Computed values

Within PBEsol, a neutral H vacancy (V(H)) (1-fold site) in BaMg2FeH8 (barium magnesium iron hydride) in P-3m1, #164 (36-atom supercell, elemental reference states) is found to have a formation energy E_f of 1.54 eV. A neutral O vacancy (V(O)) in Cl5 Cs2 O1 Ta1 in I4mm, #107 (36-atom supercell, elemental reference states) was studied in WC (remark: doubtful: it includes the strain energy of another functional's geometry), where its formation energy E_f equals 5.48 eV. A neutral native In interstitial (In(i)) in In3Ga4As7 (indium gallium arsenide) in R3, #146 (28-atom supercell, elemental reference states) was studied in r2SCAN+D3(BJ) (remark: doubtful: it includes the strain energy of another functional's geometry), where its formation energy E_f equals 2.94 eV. Within SevenNet-l3i5 (machine-learned potential), a neutral B vacancy (V(B)) (site 2 of 2) in B4 Ga1 P5 in Imm2, #44 (30-atom supercell, elemental reference states) is found to have a formation energy E_f of 2.33 eV. Within LDA, a neutral native Se interstitial (Se(i)) in S4 Sc8 Se3 in C2/m, #12 (30-atom supercell, elemental reference states) (remark: doubtful: it includes the strain energy of another functional's geometry) is found to have a formation energy E_f of -4.00 eV. Within HSE06, a neutral Au-on-Zn antisite in SrAuZn2Ga in I4mm (25-atom cell, from the pure elements) (remark: doubtful: it includes the strain energy of another functional's geometry) is found to have a formation energy E_f of -0.25 eV. Within optB86b-vdW, a neutral Ni vacancy (V(Ni)) (4-fold site) in AgNi5Te8 (silver nickel telluride) in I-4m2, #119 (28-atom supercell, elemental reference states) (remark: doubtful: it includes the strain energy of another functional's geometry) is found to have a formation energy E_f of 0.29 eV. Within SOGGA, a neutral Ga vacancy (site 3 of 6) in Ga6N5Sb in Pm (24-atom cell, from the pure elements) (remark: doubtful: it includes the strain energy of another functional's geometry) is found to have a formation energy E_f of -0.32 eV. Within r²SCAN, a neutral Ca vacancy in Ca2Au4AgAl3 in P-4m2 (30-atom cell, from the pure elements) is found to have a formation energy E_f of 3.20 eV. Within r2SCAN+rVV10, a neutral Pb vacancy (site 2 of 2) in Pb3SnTe4 in Cmmm (32-atom cell, from the pure elements) is found to have a formation energy E_f of 1.76 eV. A neutral Ti vacancy (V(Ti)) (next to 2 Ag, 7 Al, 3 Cu and 4 Ti) in Ti4AgCu3Al4 intermetallic in Amm2, #38 (36-atom supercell, elemental reference states) was studied in r²SCAN, where its formation energy E_f equals 2.80 eV. A neutral Cr vacancy (V(Cr)) (site 1 of 2) in Ta4Cr2C3 (tantalum chromium carbide) in P3m1, #156 (36-atom supercell, elemental reference states) was studied in PET-OMat-S (machine-learned potential), where its formation energy E_f equals 3.00 eV. A neutral Ga vacancy (V(Ga)) (site 2 of 3) in As1 Ga5 In1 Sb5 in P2, #3 (24-atom supercell, elemental reference states) was studied in r2SCAN+D4 (remark: doubtful: the k-mesh, or the interpolation on it, may be too coarse), where its formation energy E_f equals 2.22 eV. Within MS1, neutral antisite Al on the Co sublattice (Al(Co)) in CoAl3 intermetallic in Cmcm, #63 (Al-rich case, periodic cell with 24 atoms) (remark: doubtful: it includes the strain energy of another functional's geometry) is found to have a formation energy E_f of 1.00 eV. Within LDA, a neutral Ru vacancy (V(Ru)) in RuCuCo2Al4 intermetallic in I4/mmm, #139 (32-atom supercell, elemental reference states) (remark: doubtful: it includes the strain energy of another functional's geometry) is found to have a formation energy E_f of 1.43 eV. Within r²SCAN, a neutral O vacancy (V(O)) (site 2 of 3) in Ba1 Ga1 O8 P2 in C2/m, #12 (36-atom supercell, elemental reference states) is found to have a formation energy E_f of -0.99 eV. A neutral In vacancy (V(In)) in Mg2CuInSe4 (magnesium copper indium selenide) in Cm, #8 (32-atom supercell, elemental reference states) was studied in r²SCAN, where its formation energy E_f equals 3.26 eV. Within PBEsol, a neutral Zn vacancy (V(Zn)) (next to 12 Zn) in Zn7Al intermetallic in Fm-3m, #225 (Al-rich case, periodic cell with 32 atoms) (remark: doubtful) is found to have a formation energy E_f of 0.49 eV. A neutral Ga vacancy (V(Ga)) (4-fold site) in Sr2Au4InGa3 intermetallic in P-4m2, #115 (30-atom supercell, elemental reference states) was studied in r²SCAN, where its formation energy E_f equals 0.97 eV. Within PBEsol, neutral antisite Cr on the Al sublattice (Cr(Al)) (next to 11 Al and 1 Cr) in CrAl8 intermetallic in I4/mmm, #139 (Cr-rich case, periodic cell with 27 atoms) (remark: doubtful) is found to have a formation energy E_f of -0.41 eV. Within HSE06, a neutral Al vacancy (V(Al)) (next to 2 Al and 10 Pt) in Pt11Al5 intermetallic in P2/m, #10 (Pt-rich case, periodic cell with 32 atoms) (remark: doubtful: it includes the strain energy of another functional's geometry) is found to have a formation energy E_f of 0.59 eV. A neutral Cu vacancy (V(Cu)) (site 2 of 3) in ZrCu7Al5 intermetallic in Cm, #8 (26-atom supercell, elemental reference states) was studied in LDA (remark: doubtful: it includes the strain energy of another functional's geometry), where its formation energy E_f equals 1.67 eV. A neutral Se vacancy (V(Se)) (site 2 of 4) in Pt5 S1 Se4 Te5 in P3m1, #156 (45-atom supercell, elemental reference states) was studied in HSE06 (remark: doubtful: it includes the strain energy of another functional's geometry), where its formation energy E_f equals 0.89 eV. Within HSE06, neutral interstitial N (N(i)) in Cs1 O6 Te2 in Fd-3m, #227 (36-atom supercell, elemental reference states) (remark: doubtful: it includes the strain energy of another functional's geometry) is found to have a formation energy E_f of 3.07 eV. A neutral Pd vacancy in ScPdSi in P31m (27-atom cell, from the pure elements) was studied in r2SCAN+SOC (remark: doubtful: it includes the strain energy of another functional's geometry), where its formation energy E_f equals 2.73 eV. Neutral interstitial H (H(i)) in WMo2VSe8 (tungsten molybdenum vanadium selenide) in Pmm2, #25 (24-atom supercell, elemental reference states) was studied in HSE06 (remark: doubtful: it includes the strain energy of another functional's geometry), where its formation energy E_f equals -0.21 eV. A neutral Mg vacancy in MgRhPdGa in F-43m (32-atom cell, from the pure elements) was studied in LDA, where its formation energy E_f equals 1.73 eV. A neutral native La interstitial (La(i)) in ordered La4Si0.5Ge2.5 in I-4, #82 (28-atom supercell, elemental reference states) was studied in PET-OMat-S (machine-learned potential), where its formation energy E_f equals 1.75 eV. Within PBEsol, neutral antisite Cu on the Co sublattice (Cu(Co)) in TaCo4Cu intermetallic in F-43m, #216 (24-atom supercell, elemental reference states) is found to have a formation energy E_f of 0.34 eV. Neutral antisite Zn on the Si sublattice (Zn(Si)) in Ni3ZnSi2 (nickel zinc silicide) in P6/mmm, #191 (36-atom supercell, elemental reference states) was studied in PET-MAD-S 1.6 (machine-learned potential), where its formation energy E_f equals 0.97 eV. A neutral F vacancy (V(F)) in a sheet of F2 O6 P2 Zr1 (33-atom supercell, elemental reference states) was studied in WC (remark: doubtful: it includes the strain energy of another functional's geometry), where its formation energy E_f equals 5.16 eV. Within BEEF-vdW, neutral antisite Pd on the Mg sublattice (Pd(Mg)) (8-fold site) in Mg3ZrPd4 intermetallic in P4/mmm, #123 (32-atom supercell, elemental reference states) is found to have a formation energy E_f of 0.89 eV.